Calculated properties

RPBE//rev-vdW-DF2 gives the reaction HCHO* → HCO* + H* on Ru/Si-terminated CsCl-type RuSi(110) an activation barrier from the adsorbed reactant of 0.78 eV and an energy of the transition state relative to the gas-phase reactant of 0.43 eV.

r²SCAN on r²SCAN+rVV10 geometries predicts that a surface O atom (bonded to H and Al, and to Sn of the adsorbate; donating 2 H bonds to O; 0.4 Å above the adsorbate-free surface's top heavy atom) beside intact adsorbed SnBr4 on (0001)-oriented α-Al2O3 with its surface hydroxylated to 15.3 bridging OH per nm² (coverage 0.73 per nm²) (remark: a bond of the surface opens) has a Bader charge of O (ground state) of -1.39 e and a Bader charge of O (with the core hole, counting its charge) of -0.92 e.